{"compound": "monoclinic LiUI4", "space_group": "No. 12", "method": "r2SCAN+rVV10", "magnetization M [μ_B/atom]": 0.00}